First-principles data

HSE06 predicts that the tetragonal LaAuZn2Ge(100) surface [I4mm] (8.5-Å-thick slab) has a work function of 3.4 eV.
r2SCAN+D4 predicts that the tetragonal Ba4SbBiO(100) surface [I4mm] (13.0-Å-thick slab) (remark: doubtful) has a work function of 2.6 eV.
GAM predicts that the hexagonal WCo5(10-10) surface [P-62m] (7.5-Å-thick slab) (remark: doubtful) has a work function of 4.2 eV.
r²SCAN predicts that the (100) surface of Ca2Ag3In2 [C2/m] (15.3 Å film) has a work function of 3.4 eV.